Crystal, Space group, Case, Theory, Reflectance at 589 nm [%], RI at 589 nm, Extinction coefficient at 589 nm, RI at 193 nm, Extinction coefficient at 193 nm
TiCo2CuAlGa, "Amm2, No. 38", -, GGA-PBEsol, 53.02, 4.141, 2.971, 1.504, 2.380
Fe2Rh3Ge, "P-3m1, No. 164", at the lattice parameters of Fe2Co3Ge, r²SCAN, 53.89, 3.905, 3.134, 1.531, 1.982
Cd2WNbN4, P-6m2, at 10 GPa, OFR2, 34.40, 3.527, 1.006, 2.551, 2.555
HfNbSi2C4, "P3m1, No. 156", -, GGA-PBEsol, 34.49, 3.220, 1.361, 2.341, 2.478
YNiIn5, "P4/mmm, No. 123", -, GGA-PBEsol, 65.50, 3.260, 4.433, 0.643, 2.202
NiAs-type ScTe, P63/mmc, -1.5% biaxial strain in the (10-10) plane, r²SCAN, 21.30, 1.747, 1.155, 2.034, 2.329
ScAlPAs, "I41md, No. 109", -, r²SCAN, 49.34, 5.147, 1.689, 1.323, 2.407
Ag3CuAl4, "Pmmm, No. 47", -, MS1, 79.14, 1.372, 4.548, 0.974, 1.702